{"compound": "corundum-type Mg₄Ta₂O₉", "system": "O-site F (F_O), site 6f at 0.29 0 0.25", "method": "r²SCAN with HSE06 band edges", "no-phonon line energy for hole trapping by the defect in charge state 0 [eV]": 4.80, "Franck–Condon relaxation energy on hole trapping by the 0 charge state [eV]": 1.31, "mean phonon energy ħω for hole capture at q = 0 [meV]": 69, "S (Huang–Rhys, lower bound) for h⁺ capture at q = 0": 19.0, "classical barrier height E_b for nonradiative h⁺ capture at q = 0 [eV]": 2.33, "emission peak energy for radiative hole capture in charge state 0 [eV]": 3.49}